Computed values

Formula, System, Functional, Remark, ⁷¹Ga NMR quadrupolar coupling parameter C_Q [MHz]
a-InGaZnO4 (cooling rate 3 K/ps), "Ga atom (bonded to 4 O at 1.83 to 1.89 Å), pristine, quenched model 2", LAK on r²SCAN geometries, such values missed their lab check; a learned potential made the glass, -6.1